At the HSE06 ΔSCF level, an O atom (bonded to 2 Si at 1.62 Å with an angle of 124°; 3.3 Å from the defect's centre; 5.0 Å into the amorphous SiO2 from the interface) at an O vacancy (charge 0; 5.2 Å into the amorphous SiO2 from the interface) in a stack of SiO2 on Si(001) (model 2) (remark: atoms' shifts narrowly missed their lab check; one small model of the interface) shows an EB(O 1s, with defect) − EB(O 1s, same atom without defect) of 0.07 eV.
At the r2SCAN ΔSCF on r2SCAN+rVV10 geometries level, an O atom (in C2H8AlHfO3; bonded to H, Al and Hf) of the adsorbed product of the step Hf-O-H* + AlMe3 → Hf-O-AlMe2* + CH4 (earlier: HfCl4 binds at O-H and loses Cl as HCl, then H2O replaces the grafted group's Cl with OH, releasing HCl (three times)) on α-cristobalite SiO2(101) with 4.9 single silanols per nm² (coverage 0.61 per nm²) (remark: not checked against measurements; the product may have lower forms) shows an O 1s BE shift from O with 2 bonded H neighbors in H2O vapor of -1.08 eV, an O 1s XPS shift due to initial-state effects, relative to O with 2 bonded H neighbors in H2O vapor of 1.21 eV and an O 1s core-level shift minus its initial-state part, relative to O bonded to 2 H in gas-phase H2O of -2.29 eV.
According to r2SCAN ΔSCF, an O atom (neighbours Ga at 1.89 Å (which has 4 O), In at 2.25 Å (5 O), In at 2.29 Å (5 O), In at 2.36 Å (5 O); 2.66 Å from the defect) at an O vacancy (charge +2; the missing O was bonded to 1 In, 1 Ga and 1 Zn; nearest metals In at 2.2 Å, Zn at 2.7 Å, Ga at 2.8 Å, Zn at 3.0 Å and Zn at 3.2 Å) in amorphous InGaZnO4 with a low mass density of 5.24 g cm⁻³ (remark: not checked against measurements; a learned potential made the glass; without the cell's charged background, about 0.2 eV higher per unit of positive charge) has an O 1s BE shift vs. mean O BE of the defect-free film of 0.38 eV.
At the r2SCAN ΔSCF level, an O atom (of a hydroxyl; neighbours Zn at 1.99 Å (which has 5 O), Ga at 2.07 Å (5 O), In at 2.24 Å (6 O); H at 1.025 Å; 1.03 Å from the defect) at interstitial H (charge +1; as a hydroxyl; nearest metals Zn at 2.3 Å, In at 2.6 Å, Ga at 2.7 Å, In at 2.7 Å and In at 2.9 Å) in amorphous In-Ga-Zn oxide (In:Ga:Zn = 4:1:1) (remark: a learned potential made the glass; includes a lasting rearrangement of the glass; without the cell's charged background, about 0.2 eV higher per unit of positive charge) shows an O 1s BE shift vs. mean O BE of the defect-free film of 0.90 eV.